OH-terminated α-cristobalite SiO2(101) with 4.9 single Si-OH groups per nm², band of the O-H stretch of OH bonded to Mg and Si (one mode per cell) at the reacting site after the step O-SiMe3* + MgCp2 → O-Mg(C5H5)* + Si(C5H5)Me3 (earlier: SiMe3(NMe2) binds at O-H and loses NMe2 as HNMe2), cell area 1.6 nm² | r2SCAN+rVV10 (remark: such values missed their lab check in r2SCAN+rVV10; the product may have lower forms) | harmonic wavenumber: 3754 cm-1 | anharmonic wavenumber (Morse estimate): 3566 cm-1 | harmonic wavenumber with D in place of H: 2732 cm-1
monoclinic ZrO2 in P21/c, Al on Zr's site next to C on O's site, charge +1, at a 3-fold site of O, C1 symmetry, local vibrational mode: the only one, an asymmetric O-C-Al stretch | r2SCAN (remark: its lab check passed, but had no case like this) | harmonic wavenumber: 987 cm-1 | harmonic wavenumber (¹³C in place of ¹²C at the defect's C): 962 cm-1 | harmonic wavenumber (¹⁸O in place of ¹⁶O at an O 1.43 Å from the defect's C): 977 cm-1
Si(110) covered with hydrogen except at the reacting site, band of the umbrella of CH3 bonded to Si (one mode per cell) at the reacting site after the step Ga(CH3)3(g) → Ga(CH3)2* + CH3* (at two bonded surface atoms (bare Si and bare Si)), cell area 1.3 nm² | PBEsol (remark: the product may have lower forms) | harmonic wavenumber: 1188 cm-1
Si3N4 (amorphous, surface NH2: 4.3 nm⁻², surface NH: 4.3 nm⁻²), band of the antisymmetric N-H stretch of NH2 bonded to Si (the higher in wavenumber of 2 such; one mode per cell) at the reacting site after the step N-H* + SiMe3(NMe2) → N-SiMe3* + HNMe2, cell area 1.2 nm² | rev-vdW-DF2 (remark: such values missed their lab check in r2SCAN+rVV10; one small patch, and a learned potential made the glass; the product may have lower forms) | harmonic wavenumber: 3480 cm-1
clean Ru(0001), band of the Ru-C stretch of CH bonded to two C, Pt and Ru (mixed with the skeletal bend at CH bonded to two C, Pt and Ru; 2 modes per cell) at the reacting site after the step Pt(MeCp)Me3 → C9H15Pt* + H* (Pt(MeCp)Me3 dissociates at a C-H bond of the ring's methyl), cell area 1.0 nm² | PBEsol (remark: such values missed their lab check in r2SCAN+rVV10; the product may have lower forms) | harmonic wavenumber (intensity-weighted mean): 340 cm-1
hydroxylated α-Al2O3(0001) (15.3 bridging OH/nm²), band of the symmetric C-H stretch of CH2 bonded to C and Si (one mode per cell) at the reacting site after the step O-H* + Si(nPr)Cl3 → O-Si(nPr)Cl2* + HCl, cell area 1.4 nm² | PBEsol (remark: such values missed their lab check in r2SCAN+rVV10; the product may have lower forms) | harmonic wavenumber: 2949 cm-1